First-principles data

In the lab, unstrained BN (hexagonal, P63/mmc) shows a = 2.51, c = 6.69 Å (293 K) and a density of 2.29 g/cm³ (specific gravity, displacement). According to rev-vdW-DF2, h-BN (space group P63/mmc) (-2% biaxial strain in the (0001) plane) has a cell parameter a of 2.461 Å, a unit cell dimension c of 6.564 Å, a mass density of 2.393 g cm⁻³, a mean NN distance of 1.421 Å, a minimum first-shell distance around B of 1.421 Å and a d_max from B to its first coordination shell of 1.421 Å.

At the GGA-PBEsol level, HfTi3Si4 (space group Pm) (+2% biaxial strain in the (001) plane) shows a cell parameter a of 5.135 Å, a b of 3.727 Å, a unit cell dimension c of 6.454 Å, a mass density of 5.841 g cm⁻³, a mean NN distance of 2.520 Å and a minimum first-shell distance around Ti of 2.562 Å.

In the lab, unstrained Ba2FeMoO6 (double perovskite, Fm-3m) shows a = 8.06 Å. According to GGA-PBEsol, cubic double perovskite barium ferromolybdate (+1.5% [111] uniaxial strain) has a cell parameter a of 8.065 Å, a mass density of 6.617 g cm⁻³, a mean NN distance of 2.139 Å, a minimum first-shell distance around Ba of 2.835 Å, a d_max from Ba to its first coordination shell of 2.872 Å and a mean transverse normal strain of -0.355 %.

As measured, unstrained GeSb2Te4 (stable, layered, R-3m) has a density of 6.467 g/cm³ (calculated from lattice parameters). As measured, unstrained GeSb2Te4 (trigonal, R-3m) has a = 4.25, c = 41 Å. At the GGA-PBEsol level, GST124 (space group No. 166) (-2.4% biaxial strain parallel to (0001)) shows a cell parameter a of 4.143 Å, a unit cell dimension c of 40.07 Å, a mass density of 6.914 g cm⁻³, a mean NN distance of 2.964 Å, a minimum first-shell distance around Sb of 3.008 Å and a d_max from Sb to its first coordination shell of 3.137 Å.

At the LDA level, Co4GeSi3 (space group R3) shows a cell parameter a of 6.216 Å, a unit cell dimension c of 7.660 Å, a mass density of 7.631 g cm⁻³ and a mean NN distance of 2.298 Å.

In experiments on Fe2PO5 (I41/amd), a = 5.336, c = 12.457 Å (β). In experiments on Fe2PO5 (Pnma), the density is 4.18 g/cm³ (single crystal, direct density measurement). According to GGA-PBEsol, β-Fe2PO5 has a cell parameter a of 5.335 Å, a unit cell dimension c of 12.44 Å, a mass density of 4.177 g cm⁻³, a mean NN distance of 1.730 Å, a minimum first-shell distance around P of 1.539 Å and a d_max from P to its first coordination shell of 1.539 Å.

According to PBE+U, LiNi3AlO5 (space group No. 12) has a cell parameter a of 5.067 Å, a b of 14.58 Å, a unit cell dimension c of 5.147 Å and a β (conventional cell) of 110.5 °.

At the GGA-PBEsol level, ScTaH2 (space group No. 47) (+1.5% biaxial strain parallel to (001)) shows a cell parameter a of 3.066 Å, a b of 3.069 Å, a unit cell dimension c of 4.824 Å, a mass density of 8.339 g cm⁻³, a mean NN distance of 1.930 Å and a minimum first-shell distance around Ta of 1.907 Å.

Experimentally, SrIr2 (Fd-3m) has a = 7.7 Å (C15). At the GGA-PBE level, cubic Laves phase SrIr2 shows a cell parameter a of 7.752 Å, a mass density of 13.46 g cm⁻³ and a mean NN distance of 2.898 Å.

According to PBE+U, RbMnVO4 (space group R-3) has a cell parameter a of 5.301 Å and a unit cell dimension c of 30.19 Å.

At the GGA-PBE level, InGaSeTe (space group No. 123) shows a cell parameter a of 4.282 Å, a unit cell dimension c of 5.797 Å, a mass density of 6.109 g cm⁻³ and a mean NN distance of 2.898 Å.

At the r²SCAN level, TiMoN2 (space group P-6) (+1% uniaxial strain along [11-20]) shows a cell parameter a of 5.074 Å, a unit cell dimension c of 5.655 Å, a mass density of 6.739 g cm⁻³, a mean NN distance of 2.009 Å, a minimum first-shell distance around Ti of 1.952 Å and a d_max from Ti to its first coordination shell of 2.135 Å.

At the r²SCAN level, Ti7NiSi8 (space group No. 6) (+1.2% biaxial strain parallel to (001)) shows a cell parameter a of 6.451 Å, a b of 3.678 Å, a unit cell dimension c of 9.863 Å, a mass density of 4.391 g cm⁻³, a mean NN distance of 2.464 Å and a minimum first-shell distance around Ti of 2.489 Å.

Experiment gives unstrained GeO2 (rutile, P42/mnm) a = 4.395, c = 2.859 Å. Experiment gives unstrained GeO2 (tetragonal, P42/mnm) a density of 6.239 g/cm³ (298 K). At the GGA-PBEsol level, rutile GeO2 (space group P42/mnm) (+0.5% biaxial strain in the (001) plane) shows a cell parameter a of 4.449 Å, a unit cell dimension c of 2.878 Å, a mass density of 6.100 g cm⁻³, a mean NN distance of 1.884 Å, a minimum first-shell distance around O of 1.884 Å and a d_max from O to its first coordination shell of 1.929 Å.

According to GGA-PBEsol, Co5PdNi4 (space group No. 156) has a cell parameter a of 2.503 Å, a unit cell dimension c of 20.09 Å, a mass density of 9.688 g cm⁻³, a mean NN distance of 2.433 Å, a minimum first-shell distance around Ni of 2.419 Å and a d_max from Ni to its first coordination shell of 2.648 Å.

At the GGA-PBE level, GaAlPSb (space group No. 160) (-1% biaxial strain parallel to (0001)) shows a cell parameter a of 4.092 Å, a unit cell dimension c of 20.48 Å, a mass density of 4.185 g cm⁻³, a mean NN distance of 2.457 Å, a minimum first-shell distance around Sb of 2.586 Å and a d_max from Sb to its first coordination shell of 2.691 Å.

At the GGA-PBEsol level, Ba2BiTaS6 (space group No. 225) (at a pressure of 4 GPa) shows a cell parameter a of 9.963 Å, a mass density of 5.755 g cm⁻³, a mean NN distance of 2.628 Å, a minimum first-shell distance around S of 2.374 Å, a d_max from S to its first coordination shell of 2.607 Å and a dilatation ΔV/V of -5.044 %.

According to r²SCAN, chromium niobate (space group No. 119) has a cell parameter a of 3.899 Å, a unit cell dimension c of 9.465 Å, a mass density of 4.821 g cm⁻³, a mean NN distance of 1.979 Å, a minimum first-shell distance around Cr of 1.989 Å and a d_max from Cr to its first coordination shell of 2.002 Å.

In experiments on Sb (R-3m), a = 4.307, c = 11.273 Å (A7, 299 K) and the density is 6.691 g/cm³ (trigonal, single crystal, 298 K). According to GGA-PBE, rhombohedral antimony (space group No. 166) has a cell parameter a of 4.377 Å, a unit cell dimension c of 11.53 Å, a mass density of 6.345 g cm⁻³ and a mean NN distance of 2.950 Å.

According to GGA-PBE, YMn2O4 (space group C2/c) (remark: not the ground state) has a cell parameter a of 8.909 Å, a b of 8.712 Å, a unit cell dimension c of 6.366 Å, a mass density of 4.740 g cm⁻³, a mean NN distance of 2.022 Å and a β (conventional cell) of 131.8 °.

According to PBE+D3(BJ), Mo2Re2S7Se (space group P3m1) (+4.5% biaxial strain in the (0001) plane) has a cell parameter a of 3.287 Å, a unit cell dimension c of 23.59 Å, a mass density of 6.527 g cm⁻³, a mean NN distance of 2.423 Å, a minimum first-shell distance around Se of 2.551 Å and a d_max from Se to its first coordination shell of 2.551 Å.

According to PBE+D3(BJ), LiScS2 (space group No. 156) has a cell parameter a of 3.927 Å, a unit cell dimension c of 18.27 Å, a mass density of 2.369 g cm⁻³, a mean NN distance of 2.392 Å, a minimum first-shell distance around Sc of 2.307 Å and a d_max from Sc to its first coordination shell of 2.779 Å.

According to GGA-PBE, RuCoCuAl3 (space group No. 38) (-1.2% [100] uniaxial strain) has a cell parameter a of 2.970 Å, a b of 4.153 Å, a unit cell dimension c of 12.53 Å, a mass density of 6.542 g cm⁻³, a mean NN distance of 2.520 Å and a minimum first-shell distance around Cu of 2.554 Å.

At the GGA-PBEsol level, Zn2Sb (space group No. 129) shows a cell parameter a of 4.007 Å, a unit cell dimension c of 6.967 Å, a mass density of 7.498 g cm⁻³ and a mean NN distance of 2.685 Å.

At the GGA-PBEsol level, TiRuIrAl (space group No. 99) (+3.6% biaxial strain parallel to (110)) shows a cell parameter a of 3.054 Å, a unit cell dimension c of 6.198 Å, a mass density of 10.59 g cm⁻³, a mean NN distance of 2.583 Å, a minimum first-shell distance around Ti of 2.561 Å and a d_max from Ti to its first coordination shell of 3.189 Å.

At the PBE+U level, CsGdF4 (space group No. 62) shows a cell parameter a of 6.466 Å, a b of 3.764 Å and a unit cell dimension c of 17.06 Å.

At the GGA-PBEsol level, YScIn2N4 (space group No. 47) (+1% [001] uniaxial strain) shows a cell parameter a of 3.281 Å, a b of 4.691 Å, a unit cell dimension c of 6.650 Å, a mass density of 6.807 g cm⁻³, a mean NN distance of 2.305 Å and a minimum first-shell distance around N of 2.271 Å.

According to GGA-PBE, CuAu-ordered Ga2SbAs (space group P-4m2) has a cell parameter a of 4.235 Å, a unit cell dimension c of 5.983 Å, a mass density of 5.201 g cm⁻³ and a mean NN distance of 2.565 Å.

At the GGA-PBE level, MgZnO2 (space group R-3m) (+1.5% uniaxial strain along [0001]) shows a cell parameter a of 3.032 Å, a unit cell dimension c of 15.03 Å, a mass density of 5.065 g cm⁻³, a mean NN distance of 2.140 Å, a minimum first-shell distance around Mg of 2.127 Å and a d_max from Mg to its first coordination shell of 2.127 Å.

In experiments on unstrained LaFeSi (PbFCl type, P4/nmm), a = 4.062, c = 7.179 Å. At the GGA-PBEsol level, LaFeSi (space group P4/nmm) (-1% uniaxial strain along [110]) shows a cell parameter a of 4.027 Å, a unit cell dimension c of 7.058 Å, a mass density of 6.466 g cm⁻³, a mean NN distance of 2.526 Å, a minimum first-shell distance around La of 2.988 Å and a d_max from La to its first coordination shell of 3.311 Å.

According to GGA-PBEsol, Ni3GeSi2 (space group No. 11) (+2% biaxial strain parallel to (001)) has a cell parameter a of 5.819 Å, a b of 3.210 Å, a unit cell dimension c of 7.746 Å, a mass density of 7.009 g cm⁻³, a mean NN distance of 2.352 Å and a minimum first-shell distance around Ge of 2.371 Å.

At the GGA-PBEsol level, NaPSeTe (space group No. 156) (at a pressure of 1.5 GPa) shows a cell parameter a of 4.386 Å, a unit cell dimension c of 7.076 Å, a mass density of 3.670 g cm⁻³, a mean NN distance of 2.533 Å, a minimum first-shell distance around Te of 2.382 Å and a d_max from Te to its first coordination shell of 2.382 Å.